| crystal | symmetry | system | functional | E$_{surf}$ [J/m^2] |
|---|---|---|---|---|
| NaRbSe | P4/nmm, No. 129 | (100) slab, slab thickness = 7.2 Å | PBEsol | 0.38 |
| MnNi$_5$Zn$_6$ | Immm, No. 71 | (001) slab, slab thickness = 11.3 Å | PBEsol | 1.87 |